Calculated properties

Q: What does MACE-MPA-0 (machine-learned potential) give for a neutral C vacancy (site 4 of 6) in trigonal TaSiC2 (P3m1, no. 156) (36-atom cell, from the pure elements)?
A: The formation energy is 2.6 eV.

Q: What does r2SCAN give for a neutral N vacancy (next to 2 Mo and 4 Ti) in monoclinic TiMoN2 (C2/m, no. 12) (32-atom cell, from the pure elements) (remark: doubtful: it includes the strain energy of another functional's geometry)?
A: The formation energy is 3.3 eV.

Q: What does PBE give for a neutral F vacancy (site 1 of 2) in Ta2O2F3 (C2/c) (28-atom cell, from the pure elements)?
A: The formation energy is 5.9 eV.

Task: estimate the PET-OMat-S (machine-learned potential) result for a neutral Sb antisite on the Ga site in orthorhombic In2Ga2P3Sb (Cmm2, no. 35) (32-atom cell, from the pure elements).
Answer: formation energy 1.6 eV

Q: What does PBEsol give for a neutral Ta antisite on the Nb site in monoclinic ordered Ta0.5Nb0.5P (Pc, no. 7) (32-atom cell, from the pure elements)?
A: The formation energy is 0.2 eV.

Task: estimate the rVV10 result for a neutral Li interstitial defect in rhombohedral carbon (R-3m, no. 166) (36-atom cell, from the pure elements) (remark: doubtful).
Answer: formation energy -0.5 eV

Task: estimate the PBE+D3 result for a neutral O vacancy in a sheet of tin monoxide (36-atom cell, O-rich).
Answer: formation energy 3.8 eV

Task: estimate the PBEsol result for a neutral In antisite on the Li site in cubic LiIn (Pm-3m, no. 221) (32-atom cell, In-rich) (remark: doubtful: it includes the strain energy of another functional's geometry).
Answer: formation energy 0.3 eV

Q: What does PBEsol give for a neutral Na vacancy in tetragonal Na2Au (I4/mcm, no. 140) (24-atom cell, Na-rich)?
A: The formation energy is 0.8 eV.

Task: estimate the PET-MAD-S 1.6 (machine-learned potential) result for a neutral In vacancy (site 2 of 5) in Lu2LaIn5Ga4 (Pmm2) (24-atom cell, from the pure elements).
Answer: formation energy 0.9 eV

Q: What does MACE-MPA-0 (machine-learned potential) give for a neutral O vacancy (site 1 of 2) in Mg2TiGeO6 (R3) (40-atom cell, from the pure elements)?
A: The formation energy is 4.6 eV.

Q: What does LAK give for a neutral Y-on-Sc antisite (site 1 of 3) in YSc2N3 (P2/m) (24-atom cell, from the pure elements) (remark: doubtful: it includes the strain energy of another functional's geometry)?
A: The formation energy is 0.6 eV.